Calculated properties

NaLi₂Fe₃O₆ in C2/m / DFT-HSE06 (remark: doubtful: the cell and its end members may not have kept one structure) / energy relative to the composition-weighted average of NaFeO₂ and LiFeO₂ in their R3̄m forms: 20.21 meV per atom